DFT results

Task: estimate the HSE06 result for Al5As3Se3 (Pmm2).
Answer: energy of formation -0.79 eV/atom

Task: estimate the PBEsol result for Cd3ZnSe3Te (Cm) (at 3 GPa).
Answer: volume 26.6 Å³/atom